r²SCAN run on CsK2FeH6 [I4/mmm, No. 139] finished: energy above the convex hull = 33 meV per atom, cohesive energy (E_coh) = 2.28 eV/atom, D_calc = 2.97 g/cm3
r²SCAN run on Cu2ScF8 [C2/m] finished: logarithmic derivative of the magnetic moment with respect to volume = 0.03, bulk modulus = 75.6 GPa